When Al4 Cu5 Ir1(010) surface in C2/m, monoclinic (6.0 Å thick layer) is calculated with PBE, the vacuum work function is 4.68 eV.
We ran PBEsol on ordered Zr0.5Hf0.5N(110) surface in P4/mmm, tetragonal (9.1 Å thick layer) and found that its DOS near EF (about ±0.2 eV) is 0.399 states/eV per atom.
When a neutral Cl vacancy in β-MgCl2 in P-3m1 (under +1% of biaxial strain in the (0001) plane, 72-atom cell, Mg-rich) is calculated with SevenNet-0+D3(BJ) (machine-learned potential), the energy of formation is -0.22 eV.
We ran PBE on the (100) surface of monoclinic AlNbO4 in C2/m (5.8 Å film) (remark: doubtful: it includes the strain energy of another functional's geometry) and found that its E_surf is 0.58 J/m².